Simulation summary

Compound & Case & Functional & Remark & Energy of the substitutional Zr above the most stable state of Zr there [eV] & Energy of the pair of substitutional Zr and a vacancy on Cu sites above the most stable state of Zr there [eV] \\
\hline
Zr diffusion along the coincidence interface between Cu (111) and the Ta-terminated (0001) face of WC-type TaN & 4:3 heterointerface supercell, azimuthal angle 30°, misfit strain of -0.6% and -0.6% accommodated in TaN & r²SCAN & this method missed its lab check; an idealized interface & 0.00 & 0.11 \\